HSE06 gives S$_\text{Se}$ in orthorhombic Sb$_2$Se$_3$ (Pnma, #62) (Wyckoff position 4c, 3-fold coordinated by Sb, mean distance 2.76 Å, elemental reservoirs) (remark: not checked against measurements) a formation energy with Fermi level in mid gap of 0.02 eV, a most stable charge with Fermi level in mid gap of 0.00 e, a formation energy with Fermi level at valence band top (charge +2) of -0.16 eV and a formation energy with Fermi level at valence band top (charge 0) of 0.02 eV. r2SCAN with HSE06 band edges predicts that Pt$_\text{i}$ in Cu$_2$O (Pn$\bar{3}$m, #224) (Δμ$_i$ = 0 for all elements, relative to the elemental phases) (remark: a lower state may be missing; not checked against measurements) has a formation energy with Fermi level in mid gap of 2.46 eV and a most stable charge with Fermi level in mid gap of 0.00 e. r2SCAN with HSE06 band edges gives Ca$_\text{Ga}$ in alpha-Ga$_2$O$_3$ (R$\bar{3}$c, #167) (Δμ$_i$ = 0 for all elements, relative to the elemental phases) (remark: not checked against measurements) a formation energy with Fermi level in mid gap of -0.24 eV and a most stable charge with Fermi level in mid gap of -1 e. HSE06 predicts that Ca on Si's site in ZrSiO4 (I41/amd) (with the pure elements as reservoirs) (remark: not checked against measurements) has a formation energy with Fermi level in mid gap of 5.53 eV, a most stable charge with Fermi level in mid gap of -2 e and a formation energy with Fermi level at valence band top (charge -2) of 11.98 eV. r2SCAN with HSE06 band edges gives Co$_\text{i}$ in ordered Hf$_{0.5}$Zr$_{0.5}$O$_2$ (P2$_1$, #4) (atomically ordered alloy, each species in equilibrium with its pure elemental phase) (remark: a lower state may be missing; not checked against measurements) a formation energy with Fermi level in mid gap of 2.80 eV and a most stable charge with Fermi level in mid gap of 1 e. rev-vdW-DF2 with HSE06 band edges predicts that Ar$_\text{i}$ in ordered Ga$_{0.875}$Al$_{0.125}$As (F$\bar{4}$3m, #216) (atomically ordered alloy, each species in equilibrium with its pure elemental phase) (remark: a lower state may be missing; not checked against measurements) has a formation energy with Fermi level in mid gap of 4.35 eV and a most stable charge with Fermi level in mid gap of 0.00 e. r2SCAN+rVV10 with HSE06 band edges gives Au$_\text{i}$ in BiSbTe$_3$ (P2/m, #10) (atomically ordered alloy, each species in equilibrium with its pure elemental phase) (remark: an unsure finite-size correction; a lower state may be missing; not checked against measurements) a formation energy with Fermi level in mid gap of 0.82 eV and a most stable charge with Fermi level in mid gap of 1 e. r2SCAN+rVV10 with HSE06 band edges gives Cd$_\text{Al}$ in cubic AlSb (Δμ$_i$ = 0 for all elements, relative to the elemental phases) (remark: not checked against measurements) a formation energy with Fermi level in mid gap of 0.57 eV and a most stable charge with Fermi level in mid gap of -1 e. HSE06 predicts that Cd$_\text{Ba}$ in tetragonal TiBaO$_3$ (Δμ$_i$ = 0 for all elements, relative to the elemental phases) (remark: the perfect host is probably unstable at 0 K; not checked against measurements) has a formation energy with Fermi level in mid gap of 5.02 eV, a most stable charge with Fermi level in mid gap of 0.00 e, a formation energy with Fermi level at valence band top (charge +2) of 3.70 eV and a formation energy with Fermi level at valence band top (charge 0) of 5.02 eV. rev-vdW-DF2 with HSE06 band edges predicts that Ar$_\text{i}$ in ordered Sc$_{0.125}$Al$_{0.875}$N (Cm, #8) (atomically ordered alloy, each species in equilibrium with its pure elemental phase) (remark: a lower state may be missing; not converged with the cell's size; not checked against measurements) has a formation energy with Fermi level in mid gap of 8.73 eV and a most stable charge with Fermi level in mid gap of 0.00 e. HSE06 gives W$_\text{i}$ in ordered AlSb$_{0.75}$As$_{0.25}$ (P$\bar{4}$3m, #215) (atomically ordered alloy, each species in equilibrium with its pure elemental phase) (remark: a lower state may be missing; a hybrid suits this metal reservoir poorly; not checked against measurements) a formation energy with Fermi level in mid gap of 3.77 eV, a most stable charge with Fermi level in mid gap of 1 e, a formation energy with Fermi level at valence band top (charge +2) of 2.73 eV, a formation energy with Fermi level at valence band top (charge +1) of 3.06 eV and a formation energy with Fermi level at valence band top (charge 0) of 3.83 eV. HSE06 predicts that Si on Bi's site in rhombohedral Bi2Se3 (R-3m) (with the pure elements as reservoirs) (remark: not checked against measurements) has a formation energy with Fermi level in mid gap of 0.34 eV, a most stable charge with Fermi level in mid gap of 1 e and a formation energy with Fermi level at valence band top (charge +1) of -0.08 eV. HSE06 gives Zn$_\text{Ge}$ in ordered GeSe$_{0.75}$S$_{0.25}$ (P$\bar{1}$, #2) (ordered alloy phase, 2i site with 1 S and 2 Se in the first coordination shell, ⟨d⟩ = 2.53 Å, atoms exchanged with pure-element reservoirs) (remark: not checked against measurements) a formation energy with Fermi level in mid gap of -0.57 eV, a most stable charge with Fermi level in mid gap of 0.00 e, a formation energy with Fermi level at valence band top (charge 0) of -0.57 eV and a formation energy with Fermi level at valence band top (charge -2) of 2.02 eV. HSE06 predicts that K$_\text{Ge}$ in ordered GeSe$_{0.25}$S$_{0.75}$ (P$\bar{1}$, #2) (chemically ordered alloy, 2i position bonded to 3 sulfur atoms at 2.44 Å on average, referenced to the pure elemental phases) (remark: not checked against measurements) has a formation energy with Fermi level in mid gap of -1.76 eV, a most stable charge with Fermi level in mid gap of -1 e and a formation energy with Fermi level at valence band top (charge -1) of -0.94 eV. HSE06 gives Zr on Al's site in GaAlSb2 (P-4m2) (an ordered alloy, with the pure elements as reservoirs) (remark: a hybrid suits this metal reservoir poorly; not checked against measurements) a formation energy with Fermi level in mid gap of 1.34 eV, a most stable charge with Fermi level in mid gap of 1 e, a formation energy with Fermi level at valence band top (charge +1) of 0.79 eV and a formation energy with Fermi level at valence band top (charge 0) of 1.38 eV. r2SCAN with HSE06 band edges gives Pd$_\text{i}$ in zinc-blende BP (Δμ$_i$ = 0 for all elements, relative to the elemental phases) (remark: a lower state may be missing; not checked against measurements) a formation energy with Fermi level in mid gap of 5.72 eV and a most stable charge with Fermi level in mid gap of 0.00 e.